formula & theory & result \\
\hline
Pt hopping along Si²⁺-O-Si⁴⁺ at a Si(110)/SiO2 interface, model D (across 30: Si-O-Si 163°) at +0.5% strain & HSE06 (CP2K, on relaxed structures, arrangements: 3) & E$_{form}$ vs. the atom in crystalline Si 2.20 eV \\
Rh Σ11(332) grain boundary (structure 2) with C at interstitial site 1, H at interstitial site 2, substitutional S at the loose site and substitutional C at the tight site & r2SCAN (our DFT code, on a learned potential's structure, mesh ang: 32) & GB segregation energy E$_{seg}$ per defect -0.3 eV; boundary energy γ 0.89 J/m² \\
Cu Σ5(210) grain boundary co-doped with one C atom in void 2 and one P atom in place of Cu at the roomy site & LDA (SIESTA, on a learned potential's structure, single-ζ) & RA product 0.775 fΩ m² \\
chemisorbed oxygen on Cu(111) with +0.5% lattice strain & HSE06 (VASP, free layers: 2, layers: 4) & E$_{ads}$(O) at 1/4 ML -1.45 eV; adsorption energy E$_{ads}$ of the O added between 1/4 and 1/2 ML 0.26 eV; work function shift at 1/4 ML coverage 1.12 eV \\
O/Os(1 ML)/Ag(111) (ε = -3%) & r2SCAN (our DFT code, four layers) & E$_{ads}$(O) at 1/4 ML -3.61 eV \\
elementary diffusion step of P across the O–Ge–O unit, with Si(IV) replaced by Ge, at the SiO$_{2}$-on-Si(001) boundary (structural model A, around site 32, 167° and 165° Si–O–Si bridges) & PET-MAD (a learned potential) & final-state energy relative to the initial state of the hop 0.210 eV; activation barrier E$_{a}$ for the diffusion jump 0.56 eV \\
O$_{2}$ on 1/2 ML O/Ru(0001) under +2% lattice strain & r2SCAN (our DFT code) & O$_{2}$ dissociation energy barrier ΔE‡ 0.00 eV; O$_{2}$ adsorption energy (dissociative) -4.04 eV; work function of the surface before the arrival of O$_{2}$ 5.74 eV \\
Σ5(310) boundary in Mo with S segregated interstitially at both position 1 and position 3 & r2SCAN (our DFT code, on a learned potential's structure, mesh ang: 32) & GB segregation energy E$_{seg}$ per defect -2.41 eV \\
substitutional As on Si site 1 of plane 5, with 4 Si nearest neighbors, in sample 11 of an amorphous Ti$_{0.50}$Si$_{0.50}$ contact to Si & HSE06 with spin–orbit coupling & segregation energy relative to the bulk -0.31 eV; n-SBH change -0.656 eV \\
P_Ge at the a-Ti$_{0.50}$(Si,Ge)0.50/Si$_{0.5}$Ge$_{0.5}$ contact (plane 4, site 6, 2 Ge + 2 Si neighbours, wide sample 6) & r2SCAN & extra volume due to the impurity atom 0.494 Å³; residual energy after dopant removal 0.0019 eV; magnitude of the residual volume change ΔV$_{res}$ after dopant removal 0.34 Å³ \\
a (11-23) grain boundary in Ru with S in hole 1 and O in hole 2 & r2SCAN (our DFT code, on a learned potential's structure, cutoff ev: 500, mesh ang: 28, transmission mesh ang: 130) & RA product 0.823 fΩ m² \\
formation of HOH$_{2}$Si–Al(OH)–SH from Al(OH) and HOH$_{2}$Si–SH by insertion & CCSD(T) at the basis limit & dissociation energy of the complex back to reactants 28.49 kJ/mol; ΔE‡_ins 77.67 kJ/mol; net energy change from reactants to products -102.89 kJ/mol \\
germanium diffusing by the O-Si⁴⁺-O route where SiO$_{2}$ meets the Si(001) substrate (interface model A, around site 19, Si-O-Si bridging angles 144° and 155°) & r2SCAN (VASP, on a learned potential's structure) & final-state energy relative to the initial state of the hop 1.13 eV \\
a Σ5(310) grain boundary in Mo & LDA (CP2K, unrelaxed, basis: double-ζ polarised, grid ry: 600, mesh ang: 28, transmission mesh ang: 130) & RA product 0.654 fΩ m² \\
Σ11(332) grain boundary in Mo with C in hole 3 and O for its roomy atom and O for its tight atom & r2SCAN (our DFT code, on a learned potential's structure, transmission mesh ang: 130) & RA product 1.618 fΩ m² \\
O hopping along Si⁰-Si³⁺-O at a Si(111)/SiO2 interface, model E (entry 33: Si-Si 2.43 Å, Si-O-Si 131°) & HSE06 & E$_{form}$ vs. the atom in crystalline Si -2.01 eV; final-state energy relative to the initial state of the hop 6.56 eV; activation barrier E$_{a}$ for the diffusion jump 7.20 eV \\
silicon diffusion via Si⁰-Si²⁺-O at the model A SiO$_{2}$/Si(001) interface (entry 23, Si-Si bond length 2.35 Å, Si-O-Si bond angle 139°) & r2SCAN (CP2K, on a learned potential's structure, mesh: 2) & E$_{form}$ vs. the atom in crystalline Si 4.85 eV \\
atom of carbon moving along Si(III)-O-Si(IV) bridge 1 (bridging angle 118°) at the model A interface between (001)-oriented silicon and SiO$_{2}$ & r2SCAN (CP2K, on a learned potential's structure, basis: DZVP) & activation barrier E$_{a}$ for the diffusion jump 0.32 eV \\
oxygen on Rh_ML/Ir(111) exposed to 4.9 L O$_{2}$ at 450 K & BEEF-vdW (VASP) & differential adsorption energy of atomic oxygen at the coverage reached -1.34 eV; average E$_{ads}$ of O -1.63 eV \\
S hopping along O-Si⁴⁺-S(for O) in amorphous SiO2, model E (around 31: Si-O-Si 120° and 120°) & HSE06 (VASP, on a learned potential's structure) & final-state energy relative to the initial state of the hop -0.810 eV; activation barrier E$_{a}$ for the diffusion jump 1.30 eV \\
Ru (10$\bar{1}$5) grain boundary with O at interstitial site 1, substitutional C at the loose site and substitutional S at the tight site & LDA (CP2K, on a learned potential's structure, grid ry: 600, mesh ang: 28, transmission mesh ang: 130) & RA product 0.94 fΩ m² \\
phosphorus jump along the 152° Si²⁺–O–Si³⁺ linkage (no. 24) in SiO$_{2}$/Si(001) interface model B & HSE06 (VASP, on relaxed structures) & E$_{form}$ vs. the atom in crystalline Si 3.09 eV; final-state energy relative to the initial state of the hop 0.120 eV; activation barrier E$_{a}$ for the diffusion jump 0.8 eV \\
O adlayer on a monolayer Re film on the W(110) substrate & r2SCAN (our DFT code, four layers) & E$_{ads}$(O) at 1/4 ML -3.62 eV \\
substitutional gallium impurity at the a-Ti$_{0.50}$(Si,Ge)0.50-on-Si$_{0.5}$Ge$_{0.5}$ contact (sample 13, atomic plane 2, Si site 1, first shell of 1 Ge and 3 Si) & r2SCAN & extra volume due to the impurity atom 0.397 Å³; residual energy after dopant removal 0.0010 eV; magnitude of the residual volume change ΔV$_{res}$ after dopant removal 0.054 Å³ \\